First-principles data

r²SCAN + spin-orbit coupling run on ZnPd14Mn (space group Amm2, orthorhombic) finished: orbital moments (spins along b, Mn) = 0.018 μB, orbital moments (spins along c, Mn) = 0.016 μB
r²SCAN + spin-orbit coupling run on Al2Cu2PdCoTi2 (space group P-4m2, tetragonal) finished: orbital moments (spins along a, Ti) = 0.002 μB, orbital moments (spins along c, Ti) = -0.002 μB
r²SCAN + spin-orbit coupling run on Rh5Ni2Cr (space group I4/mmm, tetragonal) finished: orbital moments (spins along a, Cr) = 0.012 μB
r²SCAN + spin-orbit coupling run on Mn2RuN (space group R3m) finished: orbital moments (spins along [1 0.50 −0.03], Ru) = 0.033 μB, orbital moments (spins along [1 0.50 −0.03], N) = -0.003 μB, orbital moments (spins along b, Ru) = 0.025 μB, orbital moments (spins along b, N) = 0.001 μB